Calculated properties

AlGaO3 [R3] was studied in MACE-MPA-0+D3(BJ) (machine-learned potential), where its volume per atom equals 9.2 Å³ per atom.